formula  space group  case  theory  remark  trajectory's peak potential energy above that of the defect-free crystal [eV]
GaN  P6_3mc  recoil event initiated on the nitrogen sublattice, wurtzite phase, primary knock-on atom with 4 Ga nearest neighbors, 192-atom simulation cell, T = 0 K, initial velocity along [0.19 0.81 -1 0.17], 14° from the vector to a nearest neighbor, aimed 0.5 Å wide of the Ga atom 1.9 Å ahead, one 20.6 eV recoil event  PBEsol on r2SCAN geometries  not checked against measurements  16.06